SrVSeO6 (space group P-31c), at 300 K / r²SCAN / cutoff frequency for 50% of the phonon heat transport in 100 nm grains 74 1/cm / cutoff frequency for 90% of the phonon heat transport in 100 nm grains 188 1/cm
ZnMn2O4 (space group I41/amd), at 600 K / r2SCAN+U / cutoff frequency for 50% of the phonon heat transport in 100 nm grains 90 1/cm / cutoff frequency for 90% of the phonon heat transport in 100 nm grains 347 1/cm
RuAsTe (space group P21/c), at 600 K / r²SCAN / cutoff frequency for 50% of the phonon heat transport in 100 nm grains 88 1/cm / cutoff frequency for 90% of the phonon heat transport in 100 nm grains 175 1/cm
CeEr3S6 (space group P21/m), at 600 K / r²SCAN / cutoff frequency for 50% of the phonon heat transport in 100 nm grains 52 1/cm / cutoff frequency for 90% of the phonon heat transport in 100 nm grains 109 1/cm